DFT results

gaseous PH2(OEt)⁺, doublet, cation of: ethoxyphosphine by ωB97X-D3(BJ) -> P Hirshfeld charge 0.58 e, partial charge (Hirshfeld) per terminal H on the central P 0.10 e, Hirshfeld partial charge of the ethoxo group 0.24 e, unpaired spin population on phosphorus from Hirshfeld analysis 0.66, Hirshfeld spin density on each terminal H of the central P atom 0.05, Hirshfeld spin on the OEt group 0.23
gaseous PO⁻, triplet, anion of: phosphorus monoxide by ωB97X-D3(BJ) -> P Hirshfeld charge -0.50 e, O Hirshfeld charge -0.50 e, unpaired spin population on phosphorus from Hirshfeld analysis 1.55, unpaired spin population on oxygen from Hirshfeld analysis 0.45
gaseous POCl⁻, doublet, anion of: chlorooxophosphorus by ωB97X-D3(BJ) -> P Hirshfeld charge -0.12 e, O Hirshfeld charge -0.48 e, Cl Hirshfeld charge -0.41 e, unpaired spin population on phosphorus from Hirshfeld analysis 0.71, unpaired spin population on oxygen from Hirshfeld analysis 0.23, unpaired spin population on chlorine from Hirshfeld analysis 0.06
gaseous PFBr2⁺, doublet, cation of: dibromofluorophosphine by ωB97X-D3(BJ) -> P Hirshfeld charge 0.49 e, F Hirshfeld charge -0.02 e, q_Hirshfeld per Br atom 0.27 e, unpaired spin population on phosphorus from Hirshfeld analysis 0.53, unpaired spin population on fluorine from Hirshfeld analysis 0.07, Hirshfeld spin density on each bromine atom 0.20
gaseous PH2(NHtBu)⁺, doublet, cation of: (tert-butylamino)phosphine by ωB97X-D3(BJ) -> P Hirshfeld charge 0.42 e, partial charge (Hirshfeld) per terminal H on the central P 0.07 e, Hirshfeld charge on the tert-butylamido ligand 0.44 e, unpaired spin population on phosphorus from Hirshfeld analysis 0.45, Hirshfeld spin density on each terminal H of the central P atom 0.04, Hirshfeld spin population on the tert-butylamido ligand 0.45
gaseous PH(OMe)⁻, singlet, anion of: hydrido(methoxo)phosphorus by ωB97X-D3(BJ) -> P Hirshfeld charge -0.53 e, Hirshfeld charge on the terminal H atom bonded to the central P -0.10 e, Hirshfeld (stockholder) charge of coordinated methoxide -0.37 e
gaseous P(tBu)⁻, doublet, anion of: (tert-butyl)phosphorus by ωB97X-D3(BJ) -> P Hirshfeld charge -0.59 e, q_Hirshfeld(tBu) -0.41 e, unpaired spin population on phosphorus from Hirshfeld analysis 0.87, Hirshfeld spin population on the tert-butyl ligand 0.13
gaseous PH(CF3)⁺, singlet, rearranged, cation of: hydrido(trifluoromethyl)phosphorus by ωB97X-D3(BJ) -> P Hirshfeld charge 0.47 e, H Hirshfeld charge 0.08 e
gaseous PCl2Br⁺, doublet, cation of: bromodichlorophosphine by ωB97X-D3(BJ) -> P Hirshfeld charge 0.41 e, q_Hirshfeld per Cl atom 0.17 e, Br Hirshfeld charge 0.24 e, unpaired spin population on phosphorus from Hirshfeld analysis 0.52, Hirshfeld spin density on each chlorine atom 0.14, unpaired spin population on bromine from Hirshfeld analysis 0.19
gaseous PMe2(NHMe)⁺, doublet, cation of: dimethyl(methylamino)phosphine by ωB97X-D3(BJ) -> P Hirshfeld charge 0.43 e, Hirshfeld charge q(CH3) of each methyl ligand 0.15 e, Hirshfeld charge on the methylamido ligand 0.26 e, unpaired spin population on phosphorus from Hirshfeld analysis 0.55, Hirshfeld spin population of each methyl group bound to the central atom 0.08, Hirshfeld spin population on the methylamido ligand 0.28
gaseous PO(OH), name: hydroxooxophosphorus by ωB97X-D3(BJ) -> P Hirshfeld charge 0.40 e, Hirshfeld charge on the terminal O atom bonded to the central P -0.36 e, Hirshfeld (stockholder) charge of coordinated OH -0.04 e
gaseous PH(NHMe)2, name: bis(methylamino)phosphine by ωB97X-D3(BJ) -> P Hirshfeld charge 0.13 e, Hirshfeld charge on the terminal H atom bonded to the central P -0.02 e, Hirshfeld charge on each methylamido ligand -0.05 e
gaseous P(OH)3, name: trihydroxyphosphine by ωB97X-D3(BJ) -> P Hirshfeld charge 0.28 e, lowest net charge (Hirshfeld) on an individual hydroxido ligand -0.11 e, highest Hirshfeld charge on an OH ligand -0.08 e
gaseous PH(NHMe)2⁺, doublet, cation of: bis(methylamino)phosphine by ωB97X-D3(BJ) -> P Hirshfeld charge 0.46 e, Hirshfeld charge on the terminal H atom bonded to the central P 0.06 e, least positive Hirshfeld charge on one methylamido ligand 0.20 e, most positive Hirshfeld charge on one methylamido ligand 0.28 e, unpaired spin population on phosphorus from Hirshfeld analysis 0.53, net Hirshfeld spin population at the lone H ligand of the central P 0.08
gaseous POCl, name: chlorooxophosphorus by ωB97X-D3(BJ) -> P Hirshfeld charge 0.40 e, O Hirshfeld charge -0.31 e, Cl Hirshfeld charge -0.09 e
gaseous PH2(SH)⁺, doublet, cation of: (sulfanyl)phosphine by ωB97X-D3(BJ) -> P Hirshfeld charge 0.42 e, partial charge (Hirshfeld) per terminal H on the central P 0.10 e, Hirshfeld partial charge of the hydrosulfido ligand 0.38 e, unpaired spin population on phosphorus from Hirshfeld analysis 0.55, Hirshfeld spin density on each terminal H of the central P atom 0.05, Hirshfeld spin population on the sulfanyl ligand 0.37